HISS predicts that Hf4GaSi (space group I422) has a density of states within about 0.2 eV of the Fermi level of 0.402 states/eV per atom. r²SCAN gives LaYS2 (space group R-3m) a density of states within about 0.2 eV of the Fermi level of 0.496 states/eV per atom, a mean Fermi velocity of 6.436 10⁵ m/s, a Drude plasma energy (mean over directions) of 5.598 eV, a Drude plasma energy (in the basal plane) of 5.539 eV, a Drude plasma energy (along c) of 5.714 eV and a resistivity times mean free path, ρλ (mean over directions) of 12.49 10⁻¹⁶ Ω m². PBEsol predicts that HfCuSn (space group P63mc) (uniaxially strained by +2% along [1-100]) has a density of states within about 0.2 eV of the Fermi level of 0.376 states/eV per atom, an energy relative to the unstrained cell of 3.408 meV/atom and a uniaxial stress, positive in tension of 3.021 GPa. HSE06 gives YCu4Zn2 (space group I4/mmm) (+1.5% biaxial strain in the (001) plane) a density of states within about 0.2 eV of the Fermi level of 0.398 states/eV per atom, an energy relative to the unstrained cell of 4.370 meV/atom and a mean in-plane stress, positive in tension of 2.867 GPa. LDA gives YVN2 (space group R-3m) (on the lattice of YTaN2) a density of states within about 0.2 eV of the Fermi level of 0.586 states/eV per atom, a mean Fermi velocity of 2.565 10⁵ m/s, a Drude plasma energy (mean over directions) of 3.141 eV, a Drude plasma energy (in the basal plane) of 3.358 eV, a Drude plasma energy (along c) of 2.653 eV and a resistivity times mean free path, ρλ (mean over directions) of 14.44 10⁻¹⁶ Ω m². SOGGA11 predicts that Ta2RhCo (space group P4/mmm) has a density of states within about 0.2 eV of the Fermi level of 0.943 states/eV per atom, a Drude plasma energy (mean over directions) of 5.980 eV, a Drude plasma energy (in the basal plane) of 6.259 eV, a Drude plasma energy (along c) of 5.377 eV, a resistivity times mean free path, ρλ (mean over directions) of 7.190 10⁻¹⁶ Ω m² and a resistivity times mean free path, ρλ (in the basal plane) of 6.699 10⁻¹⁶ Ω m². WC gives ZrV3C4 (space group Pm-3m) a density of states within about 0.2 eV of the Fermi level of 0.546 states/eV per atom. PBEsol predicts that Sr2Li2CoO2S2 (space group I4/mmm) (uniaxially strained by -0.75% along [001]) has a density of states within about 0.2 eV of the Fermi level of 0.310 states/eV per atom, a spin polarisation near the Fermi level of -71.50 %, a largest spin moment on one atom of 1.646 μB, an energy relative to the unstrained cell of 0.309 meV/atom and a uniaxial stress, positive in tension of -0.607 GPa. r2SCAN-L gives SrAg2GaSn (space group I4mm) (keeping the SrAg2GaGe lattice) a density of states within about 0.2 eV of the Fermi level of 0.397 states/eV per atom. PBEsol predicts that SrAgBi (space group I41md) has a density of states within about 0.2 eV of the Fermi level of 0.331 states/eV per atom. BLYP predicts that V2SbS (space group R3m) has a density of states within about 0.2 eV of the Fermi level of 1.185 states/eV per atom and a mean Fermi velocity of 2.325 10⁵ m/s. AM05 predicts that Au2Ni2AsP (space group P4mm) has a density of states within about 0.2 eV of the Fermi level of 0.596 states/eV per atom. r²SCAN predicts that Ni2AuCd (space group P4/mmm) (remark: doubtful: the average over energy may be far from the value at the Fermi level itself, and can even change the other way) has a density of states within about 0.2 eV of the Fermi level of 0.899 states/eV per atom. r2SCAN+D3(BJ)-ATM predicts that Au2Sb (space group Fm-3m) has a density of states within about 0.2 eV of the Fermi level of 0.338 states/eV per atom and a mean Fermi velocity of 9.127 10⁵ m/s. LDA predicts that MnP-type tungsten phosphide (uniaxially strained by +1% along [100]) has a density of states within about 0.2 eV of the Fermi level of 0.423 states/eV per atom. r2SCAN+SOC predicts that dihafnium nitride (Hf2N) (space group P-3m1) has a density of states within about 0.2 eV of the Fermi level of 0.681 states/eV per atom and a mean Fermi velocity of 3.383 10⁵ m/s.